First-principles data

Li2Mg3ZrO6 [C2/m] by HSE06 hybrid DFT -> calculated minimum direct energy gap 6.43 eV, calculated energy gap including spin-orbit interaction 6.33 eV, mass per unit volume 3.96 g/cm^3, energy above the convex hull of competing phases 16 meV per atom
BeZnSn2As4 [I-4] by r2SCAN meta-GGA -> hydrogenic donor ionization energy ED 4.5 meV, orbit radius of a donor electron in the hydrogenic model 110.5 Å, static relative permittivity εr screening a point charge 14.4
Li2Cu2HgZnSnSiS8 [P2] by r2SCAN meta-GGA -> total magnetic moment per atom 0.00 μB/atom
Y3Ir7Si4 [C2/m] by r2SCAN meta-GGA -> modulus of rigidity 98 GPa, E-modulus 253 GPa
Ni4Al3Si(21-31) surface [R3], slab: large by the study of adsorption in BEEF-vdW (on RPBE's structures) -> BEEF-vdW ensemble uncertainty in the Cl adsorption energy 0.13 eV, BEEF-vdW uncertainty in the adsorption energy of OH 0.26 eV, BEEF-vdW ensemble spread of the difference between the Cl* and OH* binding energies 0.17 eV
La3AsTe3 [P213] by r2SCAN+rVV10 -> modulus of rigidity 32 GPa, E-modulus 82 GPa
Ta6AuC4Sb [Pmmn] by r2SCAN meta-GGA -> ΔHf -0.53 eV per atom
Ba8Ta14WTcO48 [C2] by r2SCAN meta-GGA -> B0 96 GPa
Cu4O3 [I41/amd], (112) surface by r2SCAN+U+rVV10 -> specific surface energy 1.29 J m-2
BaFe3Si3 [P63/m] by r2SCAN, with faces that a learned potential relaxed and DFT didn't -> energy of formation of a 5 nm nanocrystal based on surface slabs optimised with an ML potential instead of DFT 0.090 eV per atom
HgTiS2 [R-3m] by r2SCAN meta-GGA -> mass per unit volume 5.63 g/cm^3, cohesive energy per atom 3.87 eV per atom, DOS at EF 0.291 per eV per atom
KGe2SiP3 [Pmc21] by r2SCAN meta-GGA -> mass per unit volume 2.89 g/cm^3, energy above the convex hull of competing phases -4 meV per atom, cohesive energy per atom 3.67 eV per atom